formula & case & method & remark & in-plane surface stress τ in the direction of the 5.13 Å cell vector (positive in tension) [N/m] & τ$_⊥$ (surface stress normal to the 5.13 Å cell edge, tension positive) [N/m] & absolute in-plane shear surface stress parallel to the 5.13 Å cell edge [N/m] \\
\hline
vacuum-separated ZrO$_2$ (011) slab containing 8 cation layers and constructed from the monoclinic structure (space group P21/c) & H$_2$O adsorbed on both faces, 1 per 38 Å² on each & r2SCAN+rVV10 & not checked against measurements & -1.80 & 1.62 & 0.11 \\